Computed values

When MgZrIrMn (F-43m) is calculated with MS2, the average DOS within approximately ±0.2 eV of the Fermi level is 0.538 states/eV per atom, the average v_F is 3.326 10⁵ m/s, the spin polarization P close to the Fermi level is 7.76 % and the largest atomic spin magnetic moment is 3.737 μ_B.
When MgY2HfO6 (R-3) is calculated with MACE-MPA-0 (machine-learned potential), the G_H is 63.09 GPa, the VRH-averaged elastic modulus E is 156.5 GPa, the elastic constant C11 is 285.7 GPa, the elastic constant C12 is 114.5 GPa, the elastic constant C13 is 32.91 GPa and the elastic constant C33 is 109.4 GPa.
We ran HSE06 on BaSn3O4 (P-62c) and found that its V/N is 19.5 Å³/atom.
We ran r2SCAN+rVV10 on hexagonal Mn3Ge (P63/mmc) (+2.4% biaxial strain in the (11-20) plane) and found that its magnetization M is 2.71 μB/atom. When unstrained Mn3Ge (D0_22, I4/mmm) is measured, the saturation moment per atom is 0.23 μB (298 K, composition Mn3.4Ge).
When Ca3PtO4 (I4/mmm) is calculated with PBEsol, the V/N is 13.3 Å³/atom.
When Sc2Se3 (R-3) is calculated with PBEsol (remark: doubtful), the static k value is 23.9.
We ran HSE06 on La4Mg3Ga (R-3m) (at 3 GPa) and found that its calculated band gap E_g is 0.00 eV.
When fluorite-type PtSn2 is calculated with HSE06, the wavenumber of the lowest-lying optical phonon at the Brillouin zone centre (negative if imaginary) is 132.7 1/cm.
We ran r2SCAN on Ta2MnRu (Fm-3m) and found that its unit cell dimension a is 6.207 Å, its calculated density is 14.39 g/cm3 and its nearest-neighbor distance averaged over all atoms is 2.688 Å.
We ran PBEsol on MgRhCu2 (I-4m2) and found that its wavenumber of the lowest-lying optical phonon at the Brillouin zone centre (negative if imaginary) is 153.7 1/cm, its basal-plane resistivity due to electron-phonon scattering at 300 K is 8.561 μΩ-cm, its phonon contribution to the c-axis resistivity at 300 K is 7.043 μΩ-cm, its λ_ep is 0.179 and its electron mean free path at 300 K is 13.84 nm.
When Sn4SSeTe2 (R3m) is calculated with revPBE0, the calculated band gap E_g is 0.96 eV.
We ran PBEsol on Al2CO (R-3m) (remark: doubtful) and found that its orientationally averaged electronic relative permittivity ε_r,∞ is 6.073, its average κ_L at 300 K is 15.11 W m-1 K-1, its 300 K lattice thermal conductivity (LTC) transverse to the c axis is 15.62 W m-1 K-1, its c-axis phonon thermal conductivity κ_ph at T = 300 K is 14.09 W m-1 K-1, its average κ_L at 300 K (isotopically pure) is 15.13 W m-1 K-1 and its n_∞ (orientational average) is 2.464. Experimentally, Al2CO (hexagonal, P63mc) has a refractive index of 2.16 (at 589 nm, along c).
When KRb2TlCl6 (R-3) is calculated with PBEsol, the wavenumber of the lowest-lying optical phonon at the Brillouin zone centre (negative if imaginary) is 44.81 1/cm, the orientationally averaged electronic relative permittivity ε_r,∞ is 2.831, the n_∞ (orientational average) is 1.683 and the birefringence Δn (n_e − n_o) is 0.028.
We ran vdW-DF-cx on YTiCu2 (P4/mmm) and found that its average DOS within approximately ±0.2 eV of the Fermi level is 1.110 states/eV per atom, its average v_F is 2.488 10⁵ m/s, its spin polarization P close to the Fermi level is 29.81 % and its largest atomic spin magnetic moment is 0.371 μ_B.
We ran LAK on Ra2TlTaO6 (Fm-3m) and found that its CBM effective mass is 0.33 m_0.
When LiSn2Cl5 (P1) is calculated with HSE06, the CBM effective mass is 0.77 m_0.
When FeTaTeSe2 (Pm) is calculated with r2SCAN+D3(BJ)+SOC (remark: not the ground state), the average DOS within approximately ±0.4 eV of the Fermi level is 0.351 states/eV per atom, the largest atomic spin magnetic moment is 2.982 μ_B and the largest orbital moment magnitude on any atom is 0.099 μ_B.
We ran HSE06 on NbMoRhAl (P4mm) (remark: doubtful: it includes the strain energy of another functional's geometry) and found that its formation energy from the elements is -0.46 eV/atom.
When HfWN2 (P-6m2) is calculated with PET-OMAD-S (machine-learned potential), the G_H is 77.70 GPa, the VRH-averaged elastic modulus E is 211.6 GPa, the elastic constant C11 is 366.6 GPa, the elastic constant C12 is 255.1 GPa, the elastic constant C13 is 118.1 GPa and the elastic constant C33 is 587.1 GPa.
When GaBP2 (P-4m2) is calculated with PBEsol, the elastic constant C33 is 228.3 GPa, the elastic constant C44 is 100.4 GPa, the VRH Poisson's ratio is 0.212, the Vickers hardness H_V from an empirical formula is 12.65 GPa, the polycrystalline longitudinal sound velocity is 7.742 km/s and the polycrystalline transverse sound velocity is 4.680 km/s.
When HfTe (P4/nmm) is calculated with r2SCAN+D3(BJ), the average DOS within approximately ±0.4 eV of the Fermi level is 0.592 states/eV per atom.
We ran HSE06 on antiperovskite Sr3PbO (biaxial ε_∥ = +1%, (110) plane) and found that its calculated band gap E_g is 0.19 eV.
When Ga6Se5S (P3m1) is calculated with r2SCAN+D3(BJ)-ATM, the calculated band gap E_g is 1.49 eV.
We ran HSE06 on Y4Ru3In (P4/mmm) (keeping the Sc4Ru3In lattice) and found that its average DOS within approximately ±0.2 eV of the Fermi level is 0.376 states/eV per atom.
When GePTe3 (R-3) is calculated with optB88-vdW, the formation energy from the elements is 0.09 eV/atom.
We ran SevenNet-l3i5 (machine-learned potential) on MgAu2Sn (P4/mmm) (remark: without LO-TO splitting) and found that its highest phonon wavenumber at q = 0 (without LO–TO splitting) is 182 1/cm.
When MgIn2SeS3 (P1) (+1.2% uniaxial strain along [100]) is calculated with PBEsol (remark: without LO-TO splitting), the highest phonon wavenumber at q = 0 (without LO–TO splitting) is 340 1/cm.
When B3PAsSb (Cm) (-1.6% uniaxial strain along [100]) is calculated with PET-OMAD-S (machine-learned potential), the average κ_L at 300 K is 146.8 W m-1 K-1 and the average κ_L at 300 K (isotopically pure) is 164.6 W m-1 K-1.
When Mg2CdHgSSe3 (Amm2) is calculated with r2SCAN, the V/N is 26.8 Å³/atom.
We ran LAK on La2SnGe (Pm) (remark: doubtful: it includes the strain energy of another functional's geometry) and found that its alloy formation enthalpy from the Cmcm parent compounds LaSn and LaGe is 23.18 meV per atom.
When fluorite-type CoSi2 (Fm-3m) (biaxial ε_∥ = -1%, (001) plane) is calculated with PBEsol, the basal-plane resistivity due to electron-phonon scattering at 300 K is 9.120 μΩ-cm, the phonon contribution to the c-axis resistivity at 300 K is 8.679 μΩ-cm, the λ_ep is 0.379 and the electron mean free path at 300 K is 10.93 nm. Experiment gives unstrained CoSi2 (Fm-3m) a resistivity of 15 μΩ cm (single crystal, 298 K, high residual resistivity from defects). Experiment gives unstrained CoSi2 (fluorite, Fm-3m) a resistivity of 15 μΩ cm (298 K, approximate).
We ran HSE06 on Al3NP2 (Imm2) (external pressure of 10 GPa) and found that its unit cell dimension a is 3.496 Å, its unit-cell edge length b is 10.68 Å, its length of lattice vector c is 4.895 Å, its calculated density is 2.851 g/cm3, its nearest-neighbor distance averaged over all atoms is 2.017 Å and its d_min(N–first shell) is 1.865 Å.